DFT results

Cl4GaSb2Te2 (P-1), 121Sb Mössbauer effect by r2SCAN+rVV10 -> mean isomer shift against InSb -5.00 mm/s
GaLaPdPt (P-6m2) by r2SCAN -> states at Fermi level with spin-orbit coupling 0.47 per eV per atom
RaEu2PdO5 (P4/mbm) by r2SCAN -> formation energy -2.53 eV/atom
AgCo2Sc4 (R-3m) by r2SCAN -> log moment slope with log volume 4.20, hydrostatic bulk modulus 76.6 GPa
I6Na2Te (R-3) by r2SCAN+rVV10 shifted to the HSE06 gap -> calculated onset above band gap 0.10 eV, onset of direct absorption at 10 per μm 2.72 eV, direct absorption at 589 nm 0.00 per μm, efficiency of an ideal solar cell 0.5 μm thick by direct absorption 8.8 %
Rb3CmV2O8 (P-3m1) by r2SCAN shifted to the HSE06 gap -> refractive index at 589 nm (across c) 1.86, refractive index at 589 nm (along c) 1.90
ordered LaNiSb0.5As0.5 (P-6m2) by r2SCAN -> formation energy -1.05 eV/atom
C16H12CoN2O6 (P21/c) by r2SCAN+rVV10 -> electron effective mass 8.40 m_e